Computed values

compound  symmetry  system  method  remark  result  observed
CGaNb2 MAX phase  P63/mmc  +2.4% uniaxial strain along [11-20]  DFT (PBEsol)  -  density of electronic states g(E) within roughly 0.2 eV on either side of the Fermi level 0.441 states/eV per atom; strain energy 6.545 meV per atom; uniaxial stress (+ tensile, − compressive) 5.984 GPa  -
Ba2Ag3Se2Te2  I4/mmm  -  r2SCAN meta-GGA  -  density of electronic states g(E) within roughly 0.2 eV on either side of the Fermi level 0.133 states/eV per atom  -
rhombohedral Bi  R-3m  +1.5% uniaxial strain along [11-20]  DFT-LDA  doubtful: the k-mesh, or the interpolation on it, may be too coarse  density of electronic states g(E) within roughly 0.2 eV on either side of the Fermi level 0.096 states/eV per atom  -
Hf3MoN3  R3m  -  v2-sregTM  -  density of electronic states g(E) within roughly 0.2 eV on either side of the Fermi level 0.702 states/eV per atom  -
Sr2RhFeSn2  P-4m2  -  PBEsol+SOC  not the ground state  density of electronic states g(E) within roughly 0.2 eV on either side of the Fermi level 1.060 states/eV per atom; largest atomic spin magnetic moment 2.270 μB; maximum magnitude of the site-projected orbital moment 0.082 μB  -
Cr3RuV2  R-3m  -  r2SCAN+SOC  -  density of electronic states g(E) within roughly 0.2 eV on either side of the Fermi level 1.108 states/eV per atom; largest atomic spin magnetic moment 0.874 μB; maximum magnitude of the site-projected orbital moment 0.030 μB  -
Sn2GePb  I-42d  +1.5% uniaxial strain along [001], other dimensions held  r2SCAN meta-GGA  -  density of electronic states g(E) within roughly 0.2 eV on either side of the Fermi level 0.085 states/eV per atom; strain energy 1.269 meV per atom; uniaxial stress (+ tensile, − compressive) 0.938 GPa  -
CoIn4  Im-3m  -  DFT-LDA  -  density of electronic states g(E) within roughly 0.2 eV on either side of the Fermi level 0.825 states/eV per atom; spin polarization around the Fermi energy -13.11 %; largest atomic spin magnetic moment 0.320 μB  -
CrNi3  Pmmn  -  r2SCAN meta-GGA  -  density of electronic states g(E) within roughly 0.2 eV on either side of the Fermi level 1.091 states/eV per atom; spin polarization around the Fermi energy 52.58 %; largest atomic spin magnetic moment 1.859 μB  -
Pt7Co  Fm-3m  -  WC  -  density of electronic states g(E) within roughly 0.2 eV on either side of the Fermi level 1.513 states/eV per atom; spin polarization around the Fermi energy -26.89 %; largest atomic spin magnetic moment 2.094 μB  -
CaAg2GeS4  I-42m  -1% uniaxial strain along [001]  DFT-LDA  -  density of electronic states g(E) within roughly 0.2 eV on either side of the Fermi level 0.013 states/eV per atom  -
TiMnPt2  P4/mmm  on the lattice of ZrMnPt2  DFT (PBEsol)  doubtful  density of electronic states g(E) within roughly 0.2 eV on either side of the Fermi level 0.684 states/eV per atom; ⟨vF⟩ 3.318 10⁵ m/s; spin polarization around the Fermi energy -77.73 %; largest atomic spin magnetic moment 3.228 μB; MAE per atom (> 0 for easy axis) 0.509 meV per atom; volumetric magnetocrystalline anisotropy Kmc (positive for easy axis, negative for easy plane) 5.269 MJ/m³  -
Au2Ti  I4/mmm  -  SOGGA  -  density of electronic states g(E) within roughly 0.2 eV on either side of the Fermi level 0.614 states/eV per atom; ⟨vF⟩ 2.010 10⁵ m/s; spin polarization around the Fermi energy 26.86 %; largest atomic spin magnetic moment 0.210 μB  -
Al3Cu2Pt  P4/mmm  -  HSE06 hybrid DFT  -  density of electronic states g(E) within roughly 0.2 eV on either side of the Fermi level 0.189 states/eV per atom  -
Al4GaInN2  P-6m2  -  MS0  -  density of electronic states g(E) within roughly 0.2 eV on either side of the Fermi level 0.176 states/eV per atom  -
Co2NbRu  Amm2  -  r2SCAN meta-GGA  -  density of electronic states g(E) within roughly 0.2 eV on either side of the Fermi level 0.986 states/eV per atom  -
V4PbC2As  P-6m2  on the lattice of V4GaC2As  r2SCAN-L  -  density of electronic states g(E) within roughly 0.2 eV on either side of the Fermi level 0.634 states/eV per atom  -
rock-salt AsPu  -  -  DFT (PBEsol)  -  density of electronic states g(E) within roughly 0.2 eV on either side of the Fermi level 3.602 states/eV per atom; ⟨vF⟩ 0.743 10⁵ m/s; spin polarization around the Fermi energy 97.07 %; Voigt–Reuss–Hill shear modulus 50.16 GPa; modulus of elasticity (Hill average) 125.9 GPa; stiffness matrix element C11 236.6 GPa  -
CoHfNiSi2  Cccm  -  r2SCAN meta-GGA  -  density of electronic states g(E) within roughly 0.2 eV on either side of the Fermi level 0.520 states/eV per atom  -
Mo2RhCo5  Amm2  -  DFT (PBEsol)  -  density of electronic states g(E) within roughly 0.2 eV on either side of the Fermi level 0.787 states/eV per atom; spin polarization around the Fermi energy -0.41 %; largest atomic spin magnetic moment 0.483 μB  -
AsCa2Ni3  R-3m  -  HSE06 hybrid DFT  -  density of electronic states g(E) within roughly 0.2 eV on either side of the Fermi level 0.371 states/eV per atom  -
TiAl3-type Pt3V  -  -3% uniaxial strain along [001]  WC  -  density of electronic states g(E) within roughly 0.2 eV on either side of the Fermi level 0.958 states/eV per atom; ⟨vF⟩ 2.882 10⁵ m/s; spin polarization around the Fermi energy 26.79 %; largest atomic spin magnetic moment 0.418 μB  unstrained Pt3V (phase not stated): ordered moment 1 μB (for V, 1.7 K, atomically ordered)
S4Sr2V  I4/mmm  -  MGGAC  -  density of electronic states g(E) within roughly 0.2 eV on either side of the Fermi level 0.329 states/eV per atom; spin polarization around the Fermi energy 90.07 %; largest atomic spin magnetic moment 1.179 μB  -
BiCoSbY6  P-6  +1% biaxial strain in the (10-10) plane  DFT (PBEsol)  doubtful: the average over energy may be far from the value at the Fermi level itself, and can even change the other way  density of electronic states g(E) within roughly 0.2 eV on either side of the Fermi level 1.298 states/eV per atom  -
In2Se  C2/m  on the lattice of In2Te  r2SCAN meta-GGA  doubtful  density of electronic states g(E) within roughly 0.2 eV on either side of the Fermi level 0.198 states/eV per atom  -
IrPb  P63/mmc  -  DFT (PBEsol)  -  density of electronic states g(E) within roughly 0.2 eV on either side of the Fermi level 0.489 states/eV per atom; ⟨vF⟩ 6.164 10⁵ m/s; Voigt–Reuss–Hill shear modulus 49.64 GPa; modulus of elasticity (Hill average) 133.9 GPa; stiffness matrix element C11 175.7 GPa; stiffness matrix element C12 117.5 GPa  -
FeMo3  Pm-3n  on the lattice of V3Fe  HISS  doubtful  density of electronic states g(E) within roughly 0.2 eV on either side of the Fermi level 0.391 states/eV per atom  -
GeNiZr  P4/nmm  at 15 GPa  HSE06 hybrid DFT  -  density of electronic states g(E) within roughly 0.2 eV on either side of the Fermi level 0.266 states/eV per atom  -
W2MnTe4Se2  P3m1  -  DFT-LDA  not the ground state  density of electronic states g(E) within roughly 0.2 eV on either side of the Fermi level 0.326 states/eV per atom; spin polarization around the Fermi energy -46.15 %; largest atomic spin magnetic moment 2.686 μB  -
Co3MoSi4  R3  +1.5% biaxial strain in the (10-10) plane  GAM  -  density of electronic states g(E) within roughly 0.2 eV on either side of the Fermi level 0.813 states/eV per atom  -
MnN2Se2  P-3m1  -1.5% biaxial strain in the (0001) plane  r2SCAN+rVV10  -  density of electronic states g(E) within roughly 0.2 eV on either side of the Fermi level 0.160 states/eV per atom; spin polarization around the Fermi energy 87.30 %; largest atomic spin magnetic moment 3.299 μB; strain energy 2.672 meV per atom; average in-plane normal stress (+ tensile, − compressive) -1.039 GPa  -
C2CdGaNb4  P-6m2  on the lattice of Nb4InGaC2  r2SCAN meta-GGA  -  density of electronic states g(E) within roughly 0.2 eV on either side of the Fermi level 0.382 states/eV per atom  -